First-principles data

At the HSE06 hybrid DFT level, a slab model of the (10-10) surface of AgTl2VCl6 (about 12 Å thick (on the ordered crystal's own axes), with F for the outermost Cl) shows a maximum site-projected spin moment of 1.545 μ_B.
According to HSE12, a slab model of the (100) surface of potassium manganese fluoride (KMnF3) (about 9 Å thick) (remark: not the ground state) has a maximum site-projected spin moment of 4.461 μ_B.
At the EV93 level, monoclinic CaLa2RuO6 (P21/c) shows a maximum site-projected spin moment of 1.498 μ_B.
According to HISS, the (110) surface plane of monoclinic Y2V2O7 (C2/m) (16.0 Å film) has a maximum site-projected spin moment of 1.468 μ_B.
At the HSE06 hybrid DFT level, the (11-20) surface plane of trigonal BaTaRhO6 (P312) (10.5 Å film) shows a maximum site-projected spin moment of 0.696 μ_B.
According to GGA-PBEsol, the (110) surface plane of cubic VMnAl2 (F-43m) (8.3 Å film) (remark: doubtful) has a maximum site-projected spin moment of 1.974 μ_B.
At the HSE06 hybrid DFT level, the (100) surface of V2TiMoO8 (Cmm2) (9.7 Å film) shows a maximum site-projected spin moment of 1.547 μ_B.
At the GGA-PBEsol level, the (110) surface plane of cubic Fr2NaFeCl6 (Fm-3m) (11.0 Å film) shows a maximum site-projected spin moment of 3.892 μ_B.